With r2SCAN meta-GGA, we obtain for ScInN2 [P4/mmm] (+1% uniaxial strain along [110], other dimensions held) (remark: without LO-TO splitting) a top zone-centre optical mode of 524 cm-1.